Computed values

r2SCAN meta-GGA run on tantalum nitride (TaN) (P-6m2), interstitial Ar (Ar_i) diffusion, between jumps Ar replaces a lattice N and forces it out, taken at the rate-limiting saddle for 3D migration, where Ar adjoins 3 N and 4 Ta and host N lies off the regular sites finished: shortest Ar-N distance = 2.01 Å, shortest Ar-Ta distance = 2.13 Å, distance of Ar from the nearest ideal N site (a vacated one) = 1.19 Å, length of Ar's hop = 1.87 Å